Calculated properties

Formula  Symmetry  Case  Functional  Energy of the highest-frequency phonon mode [meV]
PtZn3  #139  -  PBEsol with spin–orbit coupling  27
wurtzite CdSe  P63mc  electrons  PBEsol on HSE06 bands with spin–orbit coupling  25
MoPd2Au  P4/mmm  -  PBEsol with spin–orbit coupling  29
YRu2Ge2  I4/mmm  -  r2SCAN  37
Ru4Si12Y3  #64  -  PBEsol  59
ditungsten nitride  #194  -  PBEsol with spin–orbit coupling  74
IrNb3  #223  -  PBEsol with spin–orbit coupling  38
Nb4NiSi  #124  -  r2SCAN  55
B2IrLa2N2Rh  #115  -  r2SCAN  120
N5Sc8  #166  -  r2SCAN  73
Cd3Te4Zn  #215  p-type carriers  PBEsol on HSE06 bands with spin–orbit coupling  23
B20 AlPt  -  -  PBEsol with spin–orbit coupling  47
zircon-type scandium vanadate  #141  p-type carriers  PBEsol on HSE06 bands  122
LaPd5  #191  -  r2SCAN  34
La3Ni2B2N3  I4/mmm  -  r2SCAN  130
AuMg2Rh  #123  -  PBEsol with spin–orbit coupling  44
B2Rh6Sn5  #189  -  r2SCAN  75
CdLi2Sn  #225  -  r2SCAN  41
AuGeIn2Sr  #107  -  r2SCAN  25
MgPdPt4Sb  P4/mmm  -  PBEsol with spin–orbit coupling  35
CaPbPd  #189  -  PBEsol with spin–orbit coupling  25
B2Rh5Sc2Zn  #127  -  r2SCAN  78
zinc-blende MgSe  F-43m  holes  PBEsol on HSE06 bands with spin–orbit coupling  43
Ag2Ba  #191  -  r2SCAN  17